compound; system; theory; remark; result
ferroelectric orthorhombic HfO2; N_O–Mg_Hf complex, charge +2, spin 1/2, on the O site with 3 Hf at a mean 2.10 Å, about C1 symmetry; r2SCAN on HSE06 geometries; the electron may be partly the host's own; "spin population summed over all Hf atoms 0.03 electrons; spin population summed over all Mg atoms 0.00 electrons; spin population summed over all N atoms 0.58 electrons; spin population summed over all O atoms 0.39 electrons"
gas-phase dissociation NbF4(OiPr)⁺ → NbF4⁺ + OiPr; -; ωB97M-V//ωB97X-D3(BJ); "not checked against measurements; the ion is at best metastable"; energy change on dissociation at 0 K 2.06 eV
fragmentation of gaseous Cr(CO)5(PF3) into Cr(CO)5 and PF3⁻ upon electron capture; -; B2GP-PLYP-D3(BJ)//ωB97X-D3(BJ); not checked against measurements; 0 K thermochemical limit for the reaction 2.41 eV
reaction Si2H6* + Br* → SiH3SiH2* + HBr* on Mo/Si-terminated tetragonal MoSi2(110); -; optB88-vdW//rev-vdW-DF2; "the same calculation in rev-vdW-DF2 missed its lab check; an adsorbate has partly split"; activation energy relative to the separately adsorbed reactants 1.16 eV
m-HfO2 (space group P21/c) with substitutional Al at 6.25% of cation sites and H at 3.12% of anion sites; stress-free, one quasi-random Hf30Al2O62H2 cell; r2SCAN+rVV10; -; "mean net Bader charge of Al 2.59 e; mean net Bader charge of Hf 2.71 e; mean net Bader charge of O -1.38 e; mean net Bader charge of H -0.61 e"
In-Zn-O in the amorphous phase (In:Zn at. ratio 1:2); "Zn atom (bonded to 4 O; 2.36 Å from the defect) at two interstitial H from a split H2 (charge 0; as one H on metal and a hydroxyl; the metals nearest to either H are Zn at 1.6 Å, Zn at 2.4 Å, Zn at 2.4 Å, Zn at 2.5 Å and In at 2.6 Å)"; LAK on r2SCAN geometries; "such values missed their lab check; a learned potential made the glass"; ⁶⁷Zn quadrupole coupling constant (C_Q) 18.4 MHz
Si-N bond cleavage in Si(NH2)2F-N(SiH3)2 (silicon nitride cluster model) by HO2⁻ in water, O-O bond of HO2⁻ retained; 3 further explicit waters, etchant at 1 mol/L, associative path; r2SCAN-D4/SMD//B3LYP-D4; "this method missed its lab check; probably overstates the barrier, as another protonated group would leave first; ωB97M-V's Si-N barriers are far below those from measured etch rates"; "Δ‡G at 25 °C (greatest increase from the reactants or any preceding local minimum) 73.0 kJ/mol; log₁₀(k_TST/s⁻¹) per bond (25 °C, [etchant] = 1 M) 0.0"
dissociation of adsorbed Al(CH3)I2 into adsorbed Al(CH3)I and I on Mo(110); -; harmonic transition-state theory on RPBE//rev-vdW-DF2; -; log10 of the probability of reaction per surface impingement from the gas at 300 °C 0.0
single oxygen vacancy flanked by 2 N that substitute for 2 O, near the interface of amorphous La2O3 on amorphous SiO2; 1.8 Å into the amorphous La2O3 from interface 1; TASK; "one site in one model; a metastable level in HSE06; involves a charge at which two N have bonded as N2 or its anion; the defect moves or rebonds away from this site; includes a wider rearrangement of the stack; an unsure charge correction; the same calculation in HSE06 missed its lab check"; "(+4/+3) charge transition level above the a-La2O3 VBM 1.78 eV; (+3/+2) charge transition level above the a-La2O3 VBM 2.02 eV"
pre-reactive complex of the gas-phase protonolysis reaction RuOF4 + (CH3)3CNH2 -> RuO((CH3)3CNH)F3 + HF; singlet; r2SCAN-D4//ωB97X-D3(BJ); not checked against measurements; enthalpy relative to the separated reactants at 298 K -125.0 kJ/mol
In-Ga-O in the amorphous phase (In:Ga at. ratio 1:5); In atom (bonded to 5 O at 2.01 to 2.23 Å), defect-free, quenched sample 5; r2SCAN with semicore states; "such values missed their lab check, which had only other elements; a learned potential made the glass"; ¹¹⁵In NQCC (C_Q) -281 MHz
unsupported 6-cation-layer (001) slab cleaved from ferroelectric o-ZrO2 (Pca21); polar axis c, 1×2 cell, with 2 × (OH⁻ added on the positive face and H⁺ added on the negative face), doped with 1 Y for Zr and 1 interstitial H per 53 Å² cell, dopants in the outermost cation layer at the polarization's positive face; PBEsol on r2SCAN+rVV10 geometries; "not checked against measurements; includes a lasting rearrangement of the host"; Y substitution energy, bixbyite Y2O3 and H2O in, monoclinic ZrO2 out -1.031 eV per Y